Simulation summary

| Compound | Symmetry | System | Functional | Remark | Result |
|---|---|---|---|---|---|
| HfZrO4 | Pc | Rh on Hf's site, polar orthorhombic phase, Hf and Zr in alternate (001) planes, charge 0, spin 1/2, about C1 symmetry, nucleus: Zr with 7 O at 2.08 to 2.30 Å, 3.65 Å from the atom with the most spin | HSE06 | hardly checked against measurements for such a metal; the isotropic part lacks core polarization | ⁹¹Zr anisotropic hyperfine coupling constant b (A∥ = a + 2b) -1.56 MHz |
| a-InZnO (In:Zn = 1:3) | - | O atom (bonded to 1 In and 3 Zn; 3.41 Å from the defect) at interstitial H (charge -1; as H on metal; nearest metals Zn at 1.6 Å, Zn at 1.7 Å, In at 3.0 Å, Zn at 3.0 Å and In at 3.1 Å) | HSE06 on r²SCAN geometries | such values missed their lab check; a learned potential made the glass; the structure isn't a minimum in HSE06; usually not the lowest form at this charge | ¹⁷O quadrupole coupling constant (C_Q) 2.16 MHz |
| B20 RuSi | - | Mn interstitial (Mn_{i}) | DD-RSH-CAM | - | nearest-neighbor Mn-Si distance (charge state +2) 2.18 angstrom; nearest-neighbor Mn-Si distance (charge state +1) 2.18 angstrom; nearest-neighbor Mn-Si distance (charge state 0) 2.18 angstrom; nearest-neighbor Mn-Si distance (charge state -1) 2.19 angstrom |
| tetragonal TiAlN2 | I41/amd, no. 141 | Ti-site Bi (BiTi), chemically ordered alloy | optB86b-vdW on r²SCAN geometries | not checked against measurements | solution energy of Bi relative to bulk Bi and bulk Ti 9.66 eV |
| single Pd adatom at an A step (with a square microfacet) of Ir(111) | - | - | transition-state theory on RPBE with r²SCAN+rVV10's prefactor | the same calculation in r2SCAN+rVV10 missed its lab check on barriers; only a scale, as the barrier is under 3 kT | intralayer hop rate per path on the terrace, 400 °C 9.8e+10 s⁻¹ |
| O vacancy near the interface of amorphous HfO2 on monolayer WS2 | - | HfO2 (amorphous), 3.0 Å in from interface 2, site with hafnium coordination 4, μe at the valence band top of WS2 (monolayer), energy referred to O2 molecules | r²SCAN+rVV10 | one site in one model; a nearby site is lower; a lower state of another sort isn't counted; a lower structure may be missing; not checked against measurements | ΔEf, charge state +2 2.75 eV |
| ZnO(10-10) (wurtzite, clean surface) | - | O atom (in C9H21O3Ti; bonded to C and Ti, and to Zn of the surface; one of 2 alike) of the adsorbed product of the step Ti(OiPr)4 → Ti(OiPr)3* + OiPr*, surface coverage 0.75 nm⁻² | r²SCAN+rVV10 | the product may have lower forms | d(O–C) 1.44 angstrom; d(O–Ti) 1.96 angstrom; adsorbate–substrate bond distance d(O–Zn) 2.07 angstrom; height h above the top non-H atom of the adsorbate-free slab 1.7 angstrom |
| cubic MgZn7Se8 | F-43m, no. 216 | Zn-site Be (BeZn), ordered-alloy host, defect on the 24g position with 4 Se neighbours (mean distance 2.46 Å), pure elements as chemical-potential references, Δμ = 0 | r²SCAN with HSE06 band edges | not checked against measurements | formation energy (EF = Eg/2) 0.05 eV; lowest-formation-energy charge state at midgap 0.00 e |